DFT results

At the r2SCAN level, trigonal ScInPbCl<sub>6</sub> [P312] (remark: without LO-TO splitting) shows a highest Γ-point phonon frequency of 272 cm^-1.

At the mBEEF level, ScTi2VO6 [R3] (R3 order with 88% unlike pairs) shows a magnetic moment of 0.40 μB/atom.

According to LDA, hanawaltite (Hg<sub>7</sub>O<sub>3</sub>Cl<sub>2</sub>) (+1% (001) biaxial strain) (remark: doubtful: it relaxed to a cell whose proportions differ from the given one's by over 8%) has a strain energy of 0.940 meV/atom and a mean in-plane stress (negative in compression) of 0.752 GPa.

At the BEEF-vdW level, orthorhombic Mg<sub>6</sub>RhPt<sub>5</sub> [Cmmm] (-4.5% strain along the [010] axis, no transverse cell relaxation) shows a near-Fermi-level density of states (DOS, window half-width ≈ 0.4 eV) of 0.259 states/eV per atom, a strain energy of 20.38 meV/atom and a uniaxial tensile stress (negative in compression) of -9.479 GPa.